r2SCAN+rVV10 predicts that tetragonal (P42/nmc) HfO2 with Ca on 6.25% of the cation sites and compensating vacancies on 3.12% of the O sites (clamped to the polar phase's (001) plane at -2% biaxial strain, in its own lowest orientation, one quasi-random Hf30Ca2O62 cell) (remark: this method missed its lab check; the tetragonal cell is distorted, and is tetragonal only on average) has a total energy relative to the ferroelectric orthorhombic (Pca2_1) film of -7.4 meV per formula unit.

HSE06 on r2SCAN+rVV10 geometries gives gadolinium-doped HfO₂ in the polar Pca2_1 phase, Gd on 12.5% of cation sites with compensating V_O on 3.12% of O sites (film constrained in plane to the (001) net of the polar phase, biaxially strained by 0%, own lowest-energy orientation, alloy modeled by one Hf₂₈Gd₄O₆₂ SQS) (remark: not checked against measurements) a total energy relative to the ferroelectric orthorhombic (Pca2_1) film of 0.0 meV per formula unit.